Simulation summary

vdW-DF-cx run on NiSi, (001)-oriented film, around 8 angstroms thick, outermost nickel swapped out for titanium finished: vacuum work function = 4.4 eV
vdW-DF3-opt2 run on Si2Te, neutral Si vacancy (next to 2 Si and 2 Te) in a sheet, 24-atom cell (remark: doubtful) finished: vacuum work function = 4.3 eV
r2SCAN+rVV10 run on (100) orthorhombic LaCo2AsN surface in Cmcm, #63, 7.5 Å slab finished: vacuum work function = 3.7 eV
DFT-PBEsol run on InGaO2 in R-3m, (10-10) surface, 4.3 Å film (remark: doubtful) finished: vacuum work function = 4.9 eV
BEEF-vdW run on monoclinic NiTa2S6 in C2/m, #12, two-dimensional crystal, 1L finished: vacuum work function = 5.9 eV
vdW-DF3-opt1 run on Y2TeSe in P4mm, (110) surface, 5.8 Å film finished: vacuum work function = 3.4 eV
DFT-r2SCAN run on Cu4Al, (110)-oriented film, ~12 Å thick ({210} of the parent cubic lattice), outermost Cu replaced by Ni finished: vacuum work function = 4.4 eV
DFT-r2SCAN run on Hf5N4 in I4/m, (100) surface, 3.5 Å film finished: vacuum work function = 2.7 eV
BEEF-vdW run on (110) tetragonal La2O surface in P4/mmm, #123, 7.7 Å slab finished: vacuum work function = 2.7 eV
DFT-r2SCAN run on (110) tetragonal Zr5C2N3 surface in I4/mmm, #139, 4.6 Å slab finished: vacuum work function = 2.4 eV
optB88-vdW run on (010) orthorhombic Rh3GeBi2 surface in Cmc21, #36, 10.1 Å slab finished: vacuum work function = 4.6 eV
DFT-PBEsol run on Mg6Pt2Ag in P-3m1, (10-11) surface, 3.6 Å film finished: vacuum work function = 3.2 eV
r2SCAN+rVV10 run on (10-11) hexagonal MgNi6Ge6 surface in P6/mmm, #191, 3.8 Å slab finished: vacuum work function = 4.7 eV
BEEF-vdW run on (100) tetragonal ZrWCoSi2 surface in I-4m2, #119, 7.5 Å slab finished: vacuum work function = 4.8 eV
HISS+SOC run on HfPt2, (101)-oriented film, ~13 Å thick ({301} of the parent tetragonal lattice) finished: vacuum work function = 4.7 eV
HISS+SOC run on Ta2WMo6, (100) film, about 12 Å thick (on the ordered crystal's own axes), with Co for the outermost Mo finished: vacuum work function = 4.5 eV